{"formula": "BN", "sg": "F-43m", "xc": "HSE06", "calculated band-gap energy [eV]": 5.82, "experimental value": "band gap 6.4 eV (cubic)"}
{"formula": "MgSn5O6 (magnesium tin oxide)", "sg": "Cm, #8", "case": "at 5 GPa", "xc": "PBE0@PBE", "calculated direct band gap [eV]": 1.867}
{"formula": "HfGeSiSe6", "sg": "P2, #3", "xc": "PBE", "average first-shell bond length around the Se site [Å]": 2.393}
{"formula": "cubic spinel CdIn2O4", "xc": "LDA", "remark": "doubtful", "hole effective mass mh* harmonically averaged over directions [m₀]": 3.211}
{"formula": "GeSb2Se2Te2", "case": "sheet, +1.2% biaxial strain in its plane", "xc": "PBEsol", "remark": "doubtful", "electron affinity [eV]": 4.08}
{"formula": "Ag2HfMoO6", "sg": "R-3", "xc": "PBE", "remark": "doubtful: it includes the strain energy of another functional's geometry", "formation energy from the elements [eV atom⁻¹]": -1.72}
{"formula": "CdHgTe2 (cadmium mercury telluride)", "sg": "P3m1, #156", "xc": "PBEsol+D3", "lowest zone-center optical phonon frequency (negative if imaginary) [1/cm]": 14.24}
{"formula": "TiSiC2", "sg": "P3m1, #156", "case": "+2% biaxial strain parallel to (0001), zero out-of-plane strain", "xc": "HSE06", "calculated band-gap energy [eV]": 1.94}
{"formula": "Ta5TiC3Si3", "sg": "Cm, #8", "case": "(001)-plane biaxial strain: -2.25%", "xc": "PBEsol", "longest C–X distance (X = first-shell neighbor) [Å]": 2.412, "ε⊥ (normal to the (001) plane) [%]": 2.586}
{"formula": "PtPdGe2 (platinum palladium germanide)", "sg": "Pmc2_1, #26", "case": "+3% strain applied along the [001] axis", "xc": "rSCAN", "DOS within ~0.2 eV of EF [states/eV per atom]": 0.253}
{"formula": "GaAlNP", "sg": "R3m", "case": "at 4 GPa", "xc": "PBE", "volume strain εV [%]": -3.642}
{"formula": "cubic SrTiO3", "sg": "Pm-3m, #221", "case": "(001)-plane biaxial strain: +1%", "xc": "PBE", "lowest zone-center optical phonon frequency (negative if imaginary) [1/cm]": -185.6, "average ε∞": 6.386, "experimental value": "unstrained SrTiO3 (Pm-3m): electronic permittivity 6.1 (from refractive index squared)"}